Simulation summary

formula & symmetry & system & functional & result \\
\hline
PbSnSTe & R3m, rhombohedral & (11-20) face, t_film = 6.6 Å & GGA-PBE & E_vac − E_CBM 3.99 eV \\
Zn4S3Se & P3m1 & - & revPBE & calculated band gap E_g 1.79 eV \\
Sn4As3P & Pm-3m & - & SevenNet-0 (machine-learned potential) & aggregate shear-wave velocity V_S 2.089 km s⁻¹; Debye temperature Θ_D from the average sound velocity 239.4 K \\
SnGeSe₂ & P2₁/m, monoclinic & 2D form, 2 ML & rev-vdW-DF2 & electron band mass 0.20 m_0 \\